First-principles data

Lu2O6Ru (I41/acd, no. 142); r2SCAN; atomic volume: 12.1 Å³ per atom
F8Mn3Pd (Cmmm, no. 65); r2SCAN+U; ρ: 4.38 g/cm^3; formation energy ΔEcp relative to the most competing phases: 19 meV per atom